DFT results

adsorbate-free NiAl(110), ordered monolayer of the thiol C12H10S (R-SH → RS* + ½ H2, R = biphenyl-4-yl)
functional: BEEF-vdW on rev-vdW-DF2 geometries
remark: not checked against measurements; a small difference, which magnifies errors
ΔE_rxn per additional molecule for a coverage change from 3.46 to 4.33 nm⁻² (exothermic if negative): -1.8 eV

C vacancy with added 2 H near the interface of SiO2 on the polar faces of 4H-SiC, 3.8 Å into the 4H-SiC from interface 1, the Si face, (0001), of 4H-SiC against SiO2
functional: HISS
remark: one site in one model; not checked against measurements
binding energy (positive if bound) relative to 2 free H atoms (Fermi level at mid-gap of 4H-SiC): 5.03 eV
binding energy (positive if bound) relative to 2 free H atoms (Fermi level at the CBM of 4H-SiC): 4.36 eV